Computed values

| Compound | System | Functional | Remark | Thermochemical threshold at 0 K [eV] |
|---|---|---|---|---|
| gas-phase dissociative electron attachment e⁻ + ZnMe(OCH2CF3) → Zn(OCH2CF3) + CH3⁻ | - | r2SCAN-D4//ωB97X-D3(BJ) | not checked against measurements | 3.16 |
| gas-phase electron–SiF$_{3}$Br collision process yielding the SiF$_{3}$⁺ fragment ion, a neutral Br atom and 2 free electrons | - | CCSD(T)//ωB97X-D3(BJ) | not checked against measurements | 13.32 |
| gas-phase ion-pair formation e⁻ + AlMe(OtBu) → AlMe⁺ + OtBu⁻ + e⁻ | - | CCSD(T)//ωB97X-D3(BJ) | not checked against measurements | 9.43 |
| H⁻ formation via the gas-phase ion-pair process SeH + e → H⁻ + Se⁺ + e | - | B2GP-PLYP-D3(BJ)//ωB97X-D3(BJ) | not checked against measurements | 12.23 |
| gas-phase dissociative ionization e⁻ + ZrMeCl2 → ZrCl2 + CH3⁺ + 2 e⁻ | - | r2SCAN-D4//ωB97X-D3(BJ) | not checked against measurements | 13.13 |
| gas-phase dissociative ionization e⁻ + AlH(tBu) → Al(tBu) + H⁺ + 2 e⁻ | - | B2GP-PLYP-D3(BJ)//ωB97X-D3(BJ) | not checked against measurements | 15.53 |
| gas-phase dissociative ionization e⁻ + InCl3(thf) → InCl3 + THF⁺ + 2 e⁻ | thf: tetrahydrofuran | ωB97M-V//ωB97X-D3(BJ) | not checked against measurements | 10.41 |
| the gas-phase dissociative ionization e⁻ + AlMe3(OH2) → AlMe2(OH2)⁺ + CH3 + 2 e⁻ | - | B2GP-PLYP-D3(BJ)//ωB97X-D3(BJ) | not checked against measurements | 8.49 |
| process SeHCl(g) + e⁻ → SeCl(g) + H⁺(g) + 2e⁻ | - | PBE0-D3(BJ)//ωB97X-D3(BJ) | not checked against measurements | 16.55 |
| the gas-phase ion-pair formation e⁻ + AlBr3(thf) → AlBr2(thf)⁺ + Br⁻ + e⁻ | thf: tetrahydrofuran | ωB97M-V//ωB97X-D3(BJ) | not checked against measurements | 6.89 |
| the gas-phase ion-pair formation e⁻ + Co(C2Me2)(CO)(NO) → Co(C2Me2)(NO)⁻ + CO⁺ + e⁻ | C2Me2: 2-butyne | B2GP-PLYP-D3(BJ)//ωB97X-D3(BJ) | not checked against measurements | 14.80 |
| the gas-phase dissociative electron attachment e⁻ + MoOCl(OH) → MoO(OH) + Cl⁻ | - | PBE0-D3(BJ)//ωB97X-D3(BJ) | not checked against measurements | 0.78 |
| gas-phase electron–MoF$_{4}$Cl$_{2}$ collision process yielding the MoF$_{3}$Cl$_{2}$⁺ fragment ion, a neutral F atom and 2 free electrons | - | ωB97M-V//ωB97X-D3(BJ) | not checked against measurements | 12.75 |
| the gas-phase dissociative electron attachment e⁻ + MoO(NH2)2 → Mo(NH2)2 + O⁻ | - | CCSD(T)//ωB97X-D3(BJ) | not checked against measurements; some of this molecule's thresholds have a large triples correction; a ground state's spin is unsure | 5.34 |
| the gas-phase ion-pair formation e⁻ + 4-FC6H4NH2 → C6H6N⁺ (SMILES Nc1cc[c]cc1) + F⁻ + e⁻ | parent molecule: 4-fluoroaniline | ωB97M-V//ωB97X-D3(BJ) | not checked against measurements | 9.71 |
| gas-phase dissociative electron attachment e⁻ + ZrCl3(NMe2) → ZrCl3 + NMe2⁻ | - | ωB97M-V//ωB97X-D3(BJ) | not checked against measurements | 3.35 |
| the gas-phase dissociative ionization e⁻ + SeMe → Se + CH3⁺ + 2 e⁻ | - | CCSD(T)//ωB97X-D3(BJ) | not checked against measurements | 12.42 |
| dissociative attachment (e + PtF → Pt + F⁻, gas phase) | - | B2GP-PLYP-D3(BJ)//ωB97X-D3(BJ) | not checked against measurements; a ground state's spin is unsure | 0.07 |
| the gas-phase dissociative electron attachment e⁻ + RuS3 → RuS2 + S⁻ | - | B2GP-PLYP-D3(BJ)//ωB97X-D3(BJ) | not checked against measurements; the double hybrid and the other functionals disagree; a ground state's spin is unsure | 2.75 |
| the gas-phase dissociative electron attachment e⁻ + TaCl3(NH2) → TaCl3⁻ + NH2 | - | PBE0-D3(BJ)//ωB97X-D3(BJ) | not checked against measurements; a ground state's spin is unsure | 2.67 |
| ionizing electron–RhBr(CO)$_{3}$ collision producing RhBr(CO)$_{2}$ + CO⁺ + 2e in the gas phase | - | ωB97M-V//ωB97X-D3(BJ) | not checked against measurements | 15.55 |
| gas-phase dissociative electron attachment e⁻ + Mg(vinyl)Cl → MgCl⁻ + C2H3 | - | B2GP-PLYP-D3(BJ)//ωB97X-D3(BJ) | not checked against measurements | 1.52 |
| process TeF$_{2}$(g) + e⁻ → TeF(g) + F⁺(g) + 2e⁻ | - | CCSD(T)//ωB97X-D3(BJ) | not checked against measurements | 21.03 |
| dissociative electron attachment to gas-phase SiHCl$_{2}$I yielding Cl⁻ and SiHClI | - | B2GP-PLYP-D3(BJ)//ωB97X-D3(BJ) | not checked against measurements | 1.01 |
| dissociative attachment (e + BiF → Bi + F⁻, gas phase) | - | B2GP-PLYP-D3(BJ)//ωB97X-D3(BJ) | not checked against measurements | 0.56 |
| dissociative electron attachment to gas-phase WFCl$_{3}$ yielding F⁻ and WCl$_{3}$ | - | CCSD(T)//ωB97X-D3(BJ) | not checked against measurements | 1.66 |
| process WF$_{4}$Cl$_{2}$(g) + e⁻ → WF$_{4}$Cl(g) + Cl⁺(g) + 2e⁻ | - | PBE0-D3(BJ)//ωB97X-D3(BJ) | not checked against measurements | 15.94 |
| gas-phase dissociative electron attachment e⁻ + ZrCl3(NEtMe) → ZrCl3 + NEtMe⁻ | - | PBE0-D3(BJ)//ωB97X-D3(BJ) | not checked against measurements | 3.28 |
| process CuI$_{2}$(g) + e⁻ → CuI(g) + I⁺(g) + 2e⁻ | - | CCSD(T)//ωB97X-D3(BJ) | not checked against measurements | 11.75 |
| the gas-phase dissociative ionization e⁻ + SeH(OMe) → Se(OMe) + H⁺ + 2 e⁻ | - | ωB97M-V//ωB97X-D3(BJ) | not checked against measurements | 16.37 |
| process ZrF(OH)$_{3}$(g) + e⁻ → Zr(OH)$_{3}$(g) + F⁺(g) + 2e⁻ | - | B2GP-PLYP-D3(BJ)//ωB97X-D3(BJ) | not checked against measurements | 24.05 |
| gas-phase dissociative ionization e⁻ + AlF3(NCMe) → AlF3 + MeCN⁺ + 2 e⁻ | NCMe: acetonitrile | B2GP-PLYP-D3(BJ)//ωB97X-D3(BJ) | not checked against measurements | 13.42 |